Simulation summary

formula  space group  functional  result
ordered Ba₀.₅Ca₀.₅Cu  Amm2, No. 38  DFT-r2SCAN  unscreened plasma energy of the conduction electrons 3.49 eV; smallest eigenvalue of the unscreened plasma frequency tensor 2.68 eV; lowest plasmon energy 6.68 eV; localized surface plasmon resonance quality factor −ε1/ε2 at 633 nm 0.91; αs (opaque sample) 40 %; luminous transmittance of a 10 nm thick film 46 %
SnGa₈Zn₆  R-3, No. 148  DFT-r2SCAN  unscreened plasma energy of the conduction electrons 6.99 eV; smallest eigenvalue of the unscreened plasma frequency tensor 5.36 eV; lowest plasmon energy 13.35 eV; localized surface plasmon resonance quality factor −ε1/ε2 at 633 nm 1.4; αs (opaque sample) 14 %; luminous transmittance of a 10 nm thick film 9 %
Al₂GaPt₉  P4/mmm, No. 123  DFT-r2SCAN  unscreened plasma energy of the conduction electrons 4.24 eV; smallest eigenvalue of the unscreened plasma frequency tensor 3.92 eV; lowest plasmon energy 21.69 eV; αs (opaque sample) 41 %; luminous transmittance of a 10 nm thick film 10 %; width of the hyperbolic region 0.00 eV
Ti2MnNiIr2Ga2  P-4m2  DFT-r2SCAN  unscreened plasma energy of the conduction electrons 2.32 eV; smallest eigenvalue of the unscreened plasma frequency tensor 1.68 eV; lowest plasmon energy 16.67 eV; αs (opaque sample) 47 %; luminous transmittance of a 10 nm thick film 19 %; width of the hyperbolic region 0.00 eV
GaPtRh₆  C2/m, No. 12  DFT-r2SCAN  unscreened plasma energy of the conduction electrons 3.63 eV; smallest eigenvalue of the unscreened plasma frequency tensor 3.24 eV; localized surface plasmon resonance quality factor −ε1/ε2 at 633 nm 0.92; αs (opaque sample) 22 %; luminous transmittance of a 10 nm thick film 13 %; width of the hyperbolic region 0.00 eV
Y4Rh3Zn  Pmmm  DFT-r2SCAN  unscreened plasma energy of the conduction electrons 4.48 eV; smallest eigenvalue of the unscreened plasma frequency tensor 4.07 eV; lowest plasmon energy 11.29 eV; localized surface plasmon resonance quality factor −ε1/ε2 at 633 nm 0.60; αs (opaque sample) 40 %; luminous transmittance of a 10 nm thick film 44 %
Sn₃Ag₂Sr₂  C2/m, No. 12  DFT-r2SCAN  unscreened plasma energy of the conduction electrons 3.90 eV; smallest eigenvalue of the unscreened plasma frequency tensor 3.76 eV; lowest plasmon energy 11.58 eV; localized surface plasmon resonance quality factor −ε1/ε2 at 633 nm 0.34; αs (opaque sample) 41 %; luminous transmittance of a 10 nm thick film 29 %
IrRuLaB₂  I-4m2, No. 119  DFT-r2SCAN  unscreened plasma energy of the conduction electrons 2.98 eV; smallest eigenvalue of the unscreened plasma frequency tensor 2.77 eV; lowest plasmon energy 13.52 eV; αs (opaque sample) 56 %; luminous transmittance of a 10 nm thick film 32 %; width of the hyperbolic region 0.00 eV
ZnCa₂Ba  P4/mmm, No. 123  DFT-r2SCAN  unscreened plasma energy of the conduction electrons 2.97 eV; smallest eigenvalue of the unscreened plasma frequency tensor 1.34 eV; lowest plasmon energy 8.31 eV; localized surface plasmon resonance quality factor −ε1/ε2 at 633 nm 0.55; αs (opaque sample) 37 %; luminous transmittance of a 10 nm thick film 43 %
Al₁₂Ga₆Ag  R-3, No. 148  DFT-r2SCAN  unscreened plasma energy of the conduction electrons 6.50 eV; smallest eigenvalue of the unscreened plasma frequency tensor 6.10 eV; lowest plasmon energy 14.72 eV; localized surface plasmon resonance quality factor −ε1/ε2 at 633 nm 1.8; αs (opaque sample) 12 %; luminous transmittance of a 10 nm thick film 9 %
CuSc₃C₄  Immm, No. 71  DFT-r2SCAN  unscreened plasma energy of the conduction electrons 3.20 eV; smallest eigenvalue of the unscreened plasma frequency tensor 2.33 eV; lowest plasmon energy 15.97 eV; αs (opaque sample) 53 %; luminous transmittance of a 10 nm thick film 44 %; width of the hyperbolic region 0.00 eV
Sc₆SiSe₂S₃  C2/m, No. 12  DFT-r2SCAN  unscreened plasma energy of the conduction electrons 3.95 eV; smallest eigenvalue of the unscreened plasma frequency tensor 3.66 eV; lowest plasmon energy 18.78 eV; αs (opaque sample) 51 %; luminous transmittance of a 10 nm thick film 52 %; width of the hyperbolic region 0.00 eV
Ga₆Ir₄Sr  P-6m2, No. 187  DFT-r2SCAN  unscreened plasma energy of the conduction electrons 4.05 eV; smallest eigenvalue of the unscreened plasma frequency tensor 2.92 eV; lowest plasmon energy 15.04 eV; localized surface plasmon resonance quality factor −ε1/ε2 at 633 nm 0.29; αs (opaque sample) 35 %; luminous transmittance of a 10 nm thick film 23 %
Cu₃Pt₂Lu  R3m, No. 160  DFT-r2SCAN  unscreened plasma energy of the conduction electrons 4.14 eV; smallest eigenvalue of the unscreened plasma frequency tensor 3.99 eV; localized surface plasmon resonance quality factor −ε1/ε2 at 633 nm 0.22; αs (opaque sample) 37 %; luminous transmittance of a 10 nm thick film 22 %; width of the hyperbolic region 0.00 eV
Os₂CeSi₂  I4/mmm, No. 139  DFT-r2SCAN  unscreened plasma energy of the conduction electrons 3.30 eV; smallest eigenvalue of the unscreened plasma frequency tensor 2.91 eV; lowest plasmon energy 17.48 eV; αs (opaque sample) 48 %; luminous transmittance of a 10 nm thick film 32 %; width of the hyperbolic region 0.00 eV
Mg₅SrBa₆  Immm, No. 71  DFT-r2SCAN  unscreened plasma energy of the conduction electrons 2.01 eV; smallest eigenvalue of the unscreened plasma frequency tensor 1.69 eV; lowest plasmon energy 8.02 eV; localized surface plasmon resonance quality factor −ε1/ε2 at 633 nm 0.44; αs (opaque sample) 41 %; luminous transmittance of a 10 nm thick film 45 %
InPt₂Mg  P4/mmm, No. 123  DFT-r2SCAN  unscreened plasma energy of the conduction electrons 7.20 eV; smallest eigenvalue of the unscreened plasma frequency tensor 6.05 eV; localized surface plasmon resonance quality factor −ε1/ε2 at 633 nm 0.19; αs (opaque sample) 35 %; luminous transmittance of a 10 nm thick film 31 %; average interband ε₂ between 800 and 2500 nm 15
SnRh₃Sr₂  R-3m, No. 166  DFT-r2SCAN  unscreened plasma energy of the conduction electrons 3.82 eV; smallest eigenvalue of the unscreened plasma frequency tensor 3.47 eV; lowest plasmon energy 10.92 eV; localized surface plasmon resonance quality factor −ε1/ε2 at 633 nm 0.31; αs (opaque sample) 41 %; luminous transmittance of a 10 nm thick film 28 %
La6IrS5  C2/m  r2SCAN+rVV10  unscreened plasma energy of the conduction electrons 2.00 eV; smallest eigenvalue of the unscreened plasma frequency tensor 1.88 eV; lowest plasmon energy 11.97 eV; localized surface plasmon resonance quality factor −ε1/ε2 at 633 nm 0.06; αs (opaque sample) 56 %; luminous transmittance of a 10 nm thick film 73 %
MgBa  Imma, No. 74  DFT-r2SCAN  unscreened plasma energy of the conduction electrons 3.38 eV; smallest eigenvalue of the unscreened plasma frequency tensor 3.01 eV; lowest plasmon energy 7.97 eV; localized surface plasmon resonance quality factor −ε1/ε2 at 633 nm 0.29; αs (opaque sample) 41 %; luminous transmittance of a 10 nm thick film 39 %
Ga14AlSn  P4/mmm  DFT-r2SCAN  unscreened plasma energy of the conduction electrons 10.69 eV; smallest eigenvalue of the unscreened plasma frequency tensor 10.41 eV; lowest plasmon energy 13.73 eV; localized surface plasmon resonance quality factor −ε1/ε2 at 633 nm 3.2; αs (opaque sample) 7 %; luminous transmittance of a 10 nm thick film 8 %
CuNiHfSc  F-43m, No. 216  DFT-r2SCAN  unscreened plasma energy of the conduction electrons 4.23 eV; lowest plasmon energy 14.29 eV; αs (opaque sample) 42 %; luminous transmittance of a 10 nm thick film 41 %; average interband ε₂ between 800 and 2500 nm 30
RhFeZr₂  P4/mmm, No. 123  DFT-r2SCAN  unscreened plasma energy of the conduction electrons 4.54 eV; smallest eigenvalue of the unscreened plasma frequency tensor 4.20 eV; lowest plasmon energy 12.39 eV; αs (opaque sample) 42 %; luminous transmittance of a 10 nm thick film 25 %; width of the hyperbolic region 0.00 eV
In₄NiSc₅  P4/mmm, No. 123  DFT-r2SCAN  unscreened plasma energy of the conduction electrons 4.00 eV; smallest eigenvalue of the unscreened plasma frequency tensor 3.50 eV; lowest plasmon energy 13.05 eV; αs (opaque sample) 47 %; luminous transmittance of a 10 nm thick film 27 %; width of the hyperbolic region 0.00 eV
Hf2Ta2Ir  I4/mmm  DFT-r2SCAN  unscreened plasma energy of the conduction electrons 4.87 eV; smallest eigenvalue of the unscreened plasma frequency tensor 3.13 eV; lowest plasmon energy 20.48 eV; localized surface plasmon resonance quality factor −ε1/ε2 at 633 nm 0.01; αs (opaque sample) 38 %; luminous transmittance of a 10 nm thick film 24 %
Mg₉CaBa₂  R-3m, No. 166  DFT-r2SCAN  unscreened plasma energy of the conduction electrons 3.62 eV; smallest eigenvalue of the unscreened plasma frequency tensor 3.40 eV; lowest plasmon energy 9.31 eV; localized surface plasmon resonance quality factor −ε1/ε2 at 633 nm 0.82; αs (opaque sample) 27 %; luminous transmittance of a 10 nm thick film 33 %
Al₂Fe₇  P-3m1, No. 164  DFT-r2SCAN  unscreened plasma energy of the conduction electrons 5.39 eV; smallest eigenvalue of the unscreened plasma frequency tensor 4.67 eV; lowest plasmon energy 16.95 eV; localized surface plasmon resonance quality factor −ε1/ε2 at 633 nm 0.20; αs (opaque sample) 38 %; luminous transmittance of a 10 nm thick film 26 %
Nb₃RhTe₆  P6₃22, No. 182  DFT-r2SCAN  unscreened plasma energy of the conduction electrons 1.08 eV; smallest eigenvalue of the unscreened plasma frequency tensor 1.00 eV; lowest plasmon energy 19.15 eV; αs (opaque sample) 55 %; luminous transmittance of a 10 nm thick film 33 %; width of the hyperbolic region 0.00 eV
IST  Immm, No. 71  r2SCAN+rVV10  unscreened plasma energy of the conduction electrons 5.85 eV; smallest eigenvalue of the unscreened plasma frequency tensor 5.50 eV; lowest plasmon energy 14.10 eV; αs (opaque sample) 41 %; luminous transmittance of a 10 nm thick film 15 %; width of the hyperbolic region 0.00 eV
YRhPd4  Cmmm  DFT-r2SCAN  unscreened plasma energy of the conduction electrons 4.98 eV; smallest eigenvalue of the unscreened plasma frequency tensor 3.99 eV; lowest plasmon energy 8.51 eV; localized surface plasmon resonance quality factor −ε1/ε2 at 633 nm 0.49; αs (opaque sample) 33 %; luminous transmittance of a 10 nm thick film 23 %
In₈Mg₃  C2/m, No. 12  DFT-r2SCAN  unscreened plasma energy of the conduction electrons 7.62 eV; smallest eigenvalue of the unscreened plasma frequency tensor 7.47 eV; lowest plasmon energy 11.29 eV; localized surface plasmon resonance quality factor −ε1/ε2 at 633 nm 2.5; αs (opaque sample) 11 %; luminous transmittance of a 10 nm thick film 14 %
Al₅Au₂Sr  Immm, No. 71  DFT-r2SCAN  unscreened plasma energy of the conduction electrons 4.93 eV; smallest eigenvalue of the unscreened plasma frequency tensor 4.36 eV; lowest plasmon energy 14.27 eV; αs (opaque sample) 41 %; luminous transmittance of a 10 nm thick film 14 %; width of the hyperbolic region 0.00 eV